Q: What does HSE06 on r2SCAN+rVV10 geometries give for dual cation-doped m-Hf0.5Zr0.5O2 (P21/c) with Y on 6.25% and Ti on 3.12% of cation sites and charge-compensating vacancies on 1.56% of O sites (fully relaxed, single Zr15Hf14Y2TiO63 SQS) (remark: not checked against measurements)?
A: The highest filled level relative to the polar Pca21 phase's (aligned at the anions) is 0.01 eV and the lowest empty level relative to the polar Pca21 phase's (aligned at the anions) is -0.02 eV.

Q: What does r2SCAN+rVV10 give for the reaction Cl(g) → Cl(surface) on Ni(111) + 4.8 Cl/nm² (adsorbed on the bare surface) (0.62 nm² surface cell) (remark: this method missed its lab check; its electronic state is in doubt)?
A: The mean reaction energy (from zero up to this coverage) is -3.89 eV.

Q: What does B2GP-PLYP-D3(BJ)//ωB97X-D3(BJ) give for the gas-phase dissociative electron attachment e⁻ + P(OEt)3 → P(OEt)2 + OEt⁻ (remark: not checked against measurements)?
A: The thermochemical threshold energy at 0 K is 2.29 eV.

Q: What does HSE06 on r2SCAN geometries give for a Zn atom (bonded to 5 O; 2.11 Å from the defect) at an O vacancy (charge +2; the missing O was bonded to 3 In and 1 Zn; nearest metals Zn at 2.1 Å, In at 2.2 Å, In at 2.5 Å, In at 2.7 Å and Zn at 3.4 Å) in amorphous In-Zn-O with In:Zn = 1:1 (remark: such values missed their lab check; a learned potential made the glass)?
A: The quadrupole coupling C_Q of ⁶⁷Zn is -22.0 MHz.

Q: What does optB88-vdW//rev-vdW-DF2 give for the reaction Al(Me-amd)(CH3)* → Al(Me-amd)* + CH3* on Al-terminated θ-CuAl2(001) precovered with 8.2 N per nm² (1.46 nm² cell, Me-amd: N,N'-dimethylacetamidinate) (remark: the same calculation in rev-vdW-DF2 missed its lab check on clean surfaces' barriers; the surface itself rearranges; the saddle has no imaginary mode on a rigid slab; the search may have missed a lower arrangement of the layer; may include a further rebuilding of the surface)?
A: The activation barrier from the adsorbed reactant is 1.39 eV and the reverse activation barrier from the separately adsorbed products is 0.29 eV.

Q: What does rev-vdW-DF2 give for CH2C(CH2)NC(CH3)NCCH2* → CH3C(N)NC(CH2)CH2* + CH2C* on Ni-terminated δ-Ni2Si(100) (b < a < c) (remark: not checked against measurements)?
A: The reaction energy (each species adsorbed separately) is 0.01 eV.

Task: estimate the PBEsol ΔSCF on r2SCAN+rVV10 geometries result for a C atom (in C6H12; bonded to 2 H and 2 C; one of 2 alike) of reacted 3-hexyne (turned into C6H11 (with H from the slab, on H and Ru)) on Ru(0001), with a full layer of H in fcc hollows (coverage 0.99 per nm²) (remark: not checked against measurements; other products may be lower).
Answer: core-level C 1s binding-energy shift (relative to C bonded to 2 H and 2 C in gaseous hexyne, after adding the adsorbate-free surface's work function) -2.02 eV

Task: estimate the r2SCAN-D4//PBE0-D3(BJ) result for the gas-phase reaction InHF2 → InHF + F (remark: not checked against measurements).
Answer: bond dissociation enthalpy at 298 K 459.0 kJ/mol

Task: estimate the rev-vdW-DF2 result for W in place of one Ti atom 4.5 Å below the Ti(0001) surface (remark: this method missed its lab check on pure metals; magnetic, but relaxed without spin).
Answer: substitution energy (W taken from solid W, Ti returned to solid Ti) 0.64 eV

Task: estimate the CCSD(T)//ωB97X-D3(BJ) result for the gas-phase ion-pair formation e⁻ + AlMe2(OAc) → AlMe(OAc)⁺ + CH3⁻ + e⁻ (remark: not checked against measurements).
Answer: thermochemical threshold energy at 0 K 9.64 eV

Task: estimate the rev-vdW-DF2//r2SCAN+rVV10 result for the reaction [C2H2N3]* + Ru(EtCp)2 → EtCp* + [C2H2N3]Ru(EtCp)* (Ru(EtCp)2 = bis(ethylcyclopentadienyl)ruthenium) at a full inhibitor layer of 1,2,4-triazole (bound by triazole → C2H2N3* + ½ H2; 5.6 per nm²), less one molecule per cell, on bare TiN(100) (1.78 nm² cell) (remark: not checked against measurements; a lower path may exist; from a constrained structure, not a true saddle).
Answer: transition-state energy (relative to the separated reactants) 5.02 eV and activation barrier (from the adsorbed state) 5.89 eV

Task: estimate the harmonic transition-state theory on optB88-vdW//rev-vdW-DF2 result for the reaction Si2Cl6* → SiCl2SiCl3* + Cl* on Si-terminated TaSi2(10-12) (remark: the same calculation in rev-vdW-DF2 missed its lab check on barriers).
Answer: log10 of the forward rate constant in s⁻¹ (200 °C) 8.4, log10 of the forward rate constant in s⁻¹ (300 °C) 9.0, log10 of the forward rate constant in s⁻¹ (400 °C) 9.5, log10 of the backward rate constant in s⁻¹ (300 °C, per site at unit coverages) -0.8 and log10 of the reaction probability per collision from the gas (300 °C) -2.6